Simulation summary

Calculations on CuMnO$_{8}$Se$_{2}$ (C2/m) with r²SCAN+U yield a nearest neighbours (Se–O) of 1.61 Å, a nearest neighbours (Cu–O) of 1.89 Å and a nearest neighbours (Mn–O) of 2.18 Å.